Formula, Case, Functional, Remark, Result
amorphous InGaZnO4 quenched at 270 K/ps, "O atom (bonded to 1 In and 3 Zn; 2.48 Å from the defect) at an O vacancy (charge +2; the missing O was bonded to 2 In and 1 Zn; nearest metals Zn at 2.0 Å, In at 2.5 Å, In at 2.6 Å, Zn at 2.8 Å and Zn at 3.0 Å)", r²SCAN, "not checked against measurements; a learned potential made the glass; includes a lasting rearrangement of the glass; without the cell's charged background, about 0.2 eV higher per unit of positive charge; with the core hole its sign may differ", initial-state oxygen 1s core-electron binding energy minus its mean value in the film without defects 0.32 eV; initial-state oxygen 1s core-electron binding energy minus that of the same atom without the defect 0.36 eV
amorphous indium gallium zinc oxide with an atomic ratio of In:Ga:Zn = 2:1:1, "O atom (bonded to 1 In, 1 Ga and 1 Zn; to 2 In, 1 Ga and 1 Zn without the defect; 2.46 Å from the defect) at an O vacancy holding one H (charge +1; as H on metal; the missing O was bonded to 1 In, 1 Ga and 1 Zn; nearest metals Ga at 1.7 Å, Zn at 2.1 Å, In at 2.1 Å, In at 3.6 Å and In at 3.8 Å)", r²SCAN, "not checked against measurements; a learned potential made the glass; without the cell's charged background, about 0.2 eV higher per unit of positive charge; with the core hole its sign may differ", initial-state oxygen 1s core-electron binding energy minus its mean value in the film without defects 0.24 eV; initial-state oxygen 1s core-electron binding energy minus that of the same atom without the defect 0.53 eV
amorphous In-Ga-Zn oxide (In:Ga:Zn = 1:1:4), "O atom (bonded to 4 Zn; to 3 Zn without the defect; 3.91 Å from the defect) at an O vacancy holding one H (charge -1; as H on metal; the missing O was bonded to 4 Zn; nearest metals Zn at 1.1 Å, Zn at 1.6 Å, Zn at 2.2 Å, Zn at 3.2 Å and Zn at 3.3 Å)", r²SCAN, "not checked against measurements; a learned potential made the glass; metals trap two of the electrons, and in HSE06 such forms are almost never as stable as charge +1; includes a lasting rearrangement of the glass; without the cell's charged background, about 0.2 eV higher per unit of positive charge; with the core hole its sign may differ", initial-state oxygen 1s core-electron binding energy minus its mean value in the film without defects -0.20 eV; initial-state oxygen 1s core-electron binding energy minus that of the same atom without the defect 0.46 eV
amorphous In-Ga-Zn oxide (In:Ga:Zn = 2:1:2), "O atom (bonded to 3 In and 1 Zn; 3.09 Å from the defect) at an O vacancy (charge +2; the missing O was bonded to 3 In; nearest metals In at 2.5 Å, In at 2.5 Å, In at 2.5 Å, In at 3.3 Å and Zn at 3.4 Å)", r²SCAN, "not checked against measurements; a learned potential made the glass; includes a lasting rearrangement of the glass; without the cell's charged background, about 0.2 eV higher per unit of positive charge; with the core hole its sign may differ", initial-state oxygen 1s core-electron binding energy minus its mean value in the film without defects 0.39 eV; initial-state oxygen 1s core-electron binding energy minus that of the same atom without the defect 0.27 eV
amorphous indium gallium zinc oxide with an atomic ratio of In:Ga:Zn = 5:1:6, "O atom (bonded to 2 In and 2 Zn; 2.78 Å from the defect) at an O vacancy (charge 0; the missing O was bonded to 4 In; nearest metals In at 1.5 Å, In at 2.1 Å, In at 2.2 Å, In at 2.6 Å and Zn at 3.7 Å)", r²SCAN, not checked against measurements; a learned potential made the glass; with the core hole its sign may differ, initial-state oxygen 1s core-electron binding energy minus its mean value in the film without defects 0.57 eV; initial-state oxygen 1s core-electron binding energy minus that of the same atom without the defect 0.47 eV
amorphous indium gallium zinc oxide with an atomic ratio of In:Ga:Zn = 1:3:2, "O atom (neighbours Ga at 1.83 Å (which has 4 O), Ga at 1.89 Å (4 O), Zn at 2.01 Å (4 O)), defect-free, quenched sample 4", r²SCAN, not checked against measurements; a learned potential made the glass, initial-state oxygen 1s core-electron binding energy minus its mean value in the film without defects 0.15 eV
amorphous indium gallium zinc oxide with an atomic ratio of In:Ga:Zn = 4:2:3, "O atom (bonded to 1 In, 1 Ga and 1 Zn; 3.32 Å from the defect) at an O vacancy holding one H (charge -1; as H on metal; the missing O was bonded to 2 In and 1 Ga; nearest metals Ga at 1.7 Å, In at 2.1 Å, Zn at 2.7 Å, In at 3.4 Å and Zn at 3.5 Å)", r²SCAN, "not checked against measurements; a learned potential made the glass; it may ionize in a larger cell; metals trap two of the electrons, and in HSE06 such forms are almost never as stable as charge +1; includes a lasting rearrangement of the glass; without the cell's charged background, about 0.2 eV higher per unit of positive charge; with the core hole its sign may differ", initial-state oxygen 1s core-electron binding energy minus its mean value in the film without defects -0.01 eV; initial-state oxygen 1s core-electron binding energy minus that of the same atom without the defect -0.16 eV
a-InZnO (In:Zn = 1:3), "O atom (bonded to 2 In and 2 Zn; 3.21 Å from the defect) at an O vacancy (charge 0; the missing O was bonded to 2 In and 2 Zn; nearest metals Zn at 1.6 Å, Zn at 1.8 Å, In at 1.9 Å, In at 2.8 Å and Zn at 2.9 Å)", r²SCAN, not checked against measurements; a learned potential made the glass; with the core hole its sign may differ, initial-state oxygen 1s core-electron binding energy minus its mean value in the film without defects 0.24 eV; initial-state oxygen 1s core-electron binding energy minus that of the same atom without the defect -0.03 eV
amorphous In-Ga-Zn oxide (In:Ga:Zn = 1:4:1), "O atom (bonded to 1 In, 1 Ga and 1 Zn; 2.74 Å from the defect) at an O vacancy (charge +2; the missing O was bonded to 1 In and 2 Ga; nearest metals Ga at 2.6 Å, In at 2.7 Å, Ga at 3.1 Å, Ga at 3.3 Å and Zn at 3.4 Å)", r²SCAN, "not checked against measurements; a learned potential made the glass; includes a lasting rearrangement of the glass; without the cell's charged background, about 0.2 eV higher per unit of positive charge; with the core hole its sign may differ", initial-state oxygen 1s core-electron binding energy minus its mean value in the film without defects 0.15 eV; initial-state oxygen 1s core-electron binding energy minus that of the same atom without the defect 0.32 eV
amorphous indium gallium zinc oxide with an atomic ratio of In:Ga:Zn = 3:1:2, "O atom (bonded to 2 In and 2 Zn; 3.41 Å from the defect) at interstitial H (charge -1; as a hydroxyl; nearest metals Zn at 2.5 Å, Ga at 2.9 Å, In at 2.9 Å, Ga at 2.9 Å and In at 3.0 Å)", r²SCAN, "not checked against measurements; a learned potential made the glass; it may ionize in a larger cell; metals trap two of the electrons, and in HSE06 such forms are almost never as stable as charge +1; without the cell's charged background, about 0.2 eV higher per unit of positive charge; with the core hole its sign may differ", initial-state oxygen 1s core-electron binding energy minus its mean value in the film without defects 0.33 eV; initial-state oxygen 1s core-electron binding energy minus that of the same atom without the defect 0.19 eV
amorphous indium gallium zinc oxide with an atomic ratio of In:Ga:Zn = 1:3:6, "O atom (bonded to 1 Ga and 3 Zn; 3.01 Å from the defect) at interstitial H (charge -1; as H on metal; nearest metals Zn at 1.6 Å, Zn at 1.7 Å, Ga at 2.3 Å, Zn at 2.8 Å and In at 3.1 Å)", r²SCAN, "not checked against measurements; a learned potential made the glass; usually not the lowest form at this charge; without the cell's charged background, about 0.2 eV higher per unit of positive charge; with the core hole its sign may differ", initial-state oxygen 1s core-electron binding energy minus its mean value in the film without defects 0.05 eV; initial-state oxygen 1s core-electron binding energy minus that of the same atom without the defect -0.12 eV